Relaxed structures from a DFT study of the etch step (*O)3Si(NH2) + HF(g) + NH3(g) → (*O)2SiF(NH2) + *OH + NH3(g) (HF breaking the Si-O back bond, with NH3 as the proton's relay) on α-cristobalite SiO2(101) with 4.9 NH2 per nm²

They can include metastable forms, forms that only their symmetry keeps from distorting, and reference structures, such as a clean host or a free molecule. Many lattices were held, and may come from another functional. Learned potentials proposed many of the starting structures, and made any amorphous part.

A slab (1 F, 28 H, 9 N, 56 O and 32 Si atoms), relaxed in r2SCAN+rVV10 with the first 40 atoms held:
126
Lattice="12.8567 0 0 -2.0524 12.6918 0 0 0 25" pbc="T T F"
H 7.08 2.814 6
H 3.353 5.987 6
H -0.375 9.16 6
H 8.755 12.333 6
H 1.73 0.184 6.474
H 10.859 3.357 6.474
H 7.132 6.53 6.474
H 3.405 9.703 6.474
O 5.86 1.102 7.332
O 2.133 4.275 7.332
O 11.262 7.448 7.332
O 7.535 10.621 7.332
Si 6.589 2.542 7.355
Si 2.862 5.715 7.355
Si -0.866 8.888 7.355
Si 8.264 12.061 7.355
Si 2.254 0.295 7.843
O 9.267 0.518 7.774
Si 11.383 3.467 7.843
O 5.539 3.691 7.774
Si 7.656 6.64 7.843
O 1.812 6.864 7.774
Si 3.929 9.813 7.843
O 10.941 10.037 7.774
O 0 2.816 7.898
O 9.129 5.989 7.898
O 5.402 9.162 7.898
O 1.675 12.335 7.898
Si 5.232 0.017 8.345
O 2.383 1.84 8.29
Si 1.505 3.19 8.345
O 11.512 5.013 8.29
Si 10.634 6.363 8.345
O 7.785 8.186 8.29
Si 6.907 9.536 8.345
O 4.058 11.358 8.29
O 7.806 2.577 8.414
O 4.078 5.75 8.414
O 0.351 8.923 8.414
O 9.481 12.096 8.414
Si 9.108 1.721 8.849
Si 5.377 4.897 8.843
Si 10.777 11.236 8.848
O 10.411 2.674 8.867
O 6.682 5.847 8.868
Si 1.647 8.066 8.851
O 2.957 9.015 8.866
O -0.774 12.19 8.868
O 5.257 0.641 9.842
O 1.543 3.818 9.83
O 10.676 7.009 9.821
O 6.956 10.148 9.834
O 8.928 1.147 10.35
O 5.164 4.331 10.342
O 1.424 7.492 10.343
O 10.542 10.648 10.332
O 9.303 5.303 11.24
Si 4.671 0.337 11.317
O 0.254 2.078 11.308
Si 0.955 3.536 11.302
Si 10.074 6.729 11.289
O 5.544 8.496 11.324
Si 6.359 9.894 11.305
O 1.892 11.588 11.281
O 3.632 1.502 11.743
O -0.115 4.685 11.672
O 9.037 7.906 11.672
O 5.372 11.118 11.657
Si 5.729 4.503 11.842
Si -1.712 10.791 11.826
Si 9.477 1.339 11.858
O 3.462 6.973 11.937
Si 1.99 7.637 11.852
O -0.234 10.159 11.888
O 10.944 0.693 12.045
O 7.209 3.881 11.983
O 9.589 2.891 12.291
O 5.826 6.04 12.333
O 2.147 9.181 12.309
O -1.589 12.342 12.266
O 5.864 0.389 12.419
Si 12.489 1.037 12.386
O 2.165 3.605 12.379
Si 8.74 4.269 12.363
O 11.272 6.74 12.374
Si 4.961 7.414 12.381
O 7.543 9.905 12.403
Si 1.265 10.541 12.37
Si 3.434 2.698 12.816
O 4.762 3.656 12.835
Si -0.296 5.845 12.794
O 0.986 6.843 12.842
Si 8.858 9.047 12.817
O 10.17 9.998 12.848
Si 5.132 12.226 12.807
O 8.449 0.574 12.855
N -0.22 1.739 13.943
N 5.111 8.088 13.943
N 8.859 4.873 13.954
N 1.257 11.14 13.955
H 6.218 2.854 14.131
H 8.495 5.814 14.093
H 4.74 9.03 14.056
H 0.692 11.957 14.151
H 0.743 1.754 14.28
H 7.539 1.921 14.332
H -0.441 4.065 14.306
H 9.818 4.873 14.303
N -0.572 5.073 14.283
N 8.592 8.37 14.35
N 4.871 11.487 14.316
N 3.095 2.059 14.358
H 2.131 11.201 14.462
H 12.048 1.337 14.663
H 4.801 7.517 14.72
H 7.635 8.332 14.678
H 3.784 1.435 14.785
N 6.767 2.359 14.834
H 5.681 11.092 14.778
H 4.308 12.017 14.983
H 2.823 2.743 15.055
H 9.256 8.491 15.096
H -0.305 5.506 15.154
H 5.976 1.451 15.392
H 7.175 3.064 15.441
F 5.28 0.669 15.75
